First-principles data

| crystal | space group | functional | average interband dielectric loss factor ε″ over the 800–2500 nm band |
|---|---|---|---|
| CaCoSi3 | Cmmm | DFT (r2SCAN) | 24 |
| B$_2$CLaPt$_2$ | I4/mmm, No. 139 | DFT (r2SCAN) | 12 |
| LaNi3Si2 | P63/mmc | DFT (r2SCAN) | 28 |
| B$_4$Ir$_2$Rh$_3$Y$_2$ | Fmmm, No. 69 | DFT (r2SCAN) | 27 |
| VWRh6 | P-6m2 | DFT (r2SCAN) | 43 |
| NiPd$_2$Ta | I4/mmm, No. 139 | DFT (r2SCAN) | 17 |
| Al$_8$Mg | I4/mmm, No. 139 | DFT (r2SCAN) | 60 |
| Ni$_2$SbY$_5$ | I4/mcm, No. 140 | DFT (r2SCAN) | 37 |
| C$_2$CuSnZr$_4$ | P-6m2, No. 187 | DFT (r2SCAN) | 35 |
| La2Cu3InSn4 | P-4m2 | DFT (r2SCAN) | 37 |
| CCrGaNb | P-3m1, No. 164 | DFT (r2SCAN) | 38 |
| Ag$_3$Mg$_2$Sc$_2$Zn | P-4m2, No. 115 | DFT (r2SCAN) | 32 |
| Ga$_6$Rh$_5$Ru | Immm, No. 71 | DFT (r2SCAN) | 20 |
| GeOSY$_3$ | P2$_1$/m, No. 11 | DFT (r2SCAN) | 12 |
| AlCNbTi$_2$ | P4/mmm, No. 123 | DFT (r2SCAN) | 35 |
| Ti8MoSi2 | C2/m | DFT (r2SCAN) | 45 |